Computed values

crystal & space group & system & method & remark & result \\
\hline
AgSbTe2 & R-3m & - & hybrid DFT (HSE06) & doubtful: it includes the strain energy of another functional's geometry & energy relative to the Amm2 structure -120.3 meV/atom \\
rhombohedral Ru4Si3Ge & R3 & uniaxially strained by +2.4% along [1-100] & WC & doubtful: the gap is so narrow that the bands may be crossed or inverted & calculated band gap 0.1 eV \\
La3Ni2O6 & I4/mmm & -2.4% biaxial strain in the (001) plane & SevenNet-0 (machine-learned potential) & - & energy relative to the unstrained cell 10.32 meV/atom; mean in-plane stress, positive in tension -5.061 GPa \\
tetragonal Ba2GaNbO6 & P4/mmm & - & DFT-PBEsol & doubtful & electron effective mass 0.41 m_e \\